At the DFT (PBEsol) level, ordered AgScSe0.5S0.5Te (P1) (using the Ag2In2SeSTe2 cell parameters) shows a theoretical minimum vertical band gap of 1.605 eV.